Calculated properties

thermal ALD of Ru on Ru(0001) from Ru(cymene)(tmm), then chd, doses: 10 Pa for 2 s then 100 Pa for 10 s, with 5 s purges, chd: 1,3-cyclohexadiene, cymene: p-cymene, tmm: trimethylenemethane | a mean-field microkinetic model on rev-vdW-DF2 (worse than guessing on published processes) (remark: this model missed its lab check; the model has no sink for the precursor's carbon, so any that stays limits growth; no growth of Ru, with solid C favoured; that may be false, as this functional puts deposition too far uphill) | net Ru gain per ALD cycle at a substrate temperature of 100 °C: 0.00 atoms/nm² | net Ru gain per ALD cycle at a substrate temperature of 200 °C: 0.00 atoms/nm² | net Ru gain per ALD cycle at a substrate temperature of 300 °C: 0.00 atoms/nm² | net Ru gain per ALD cycle at a substrate temperature of 400 °C: 0.00 atoms/nm²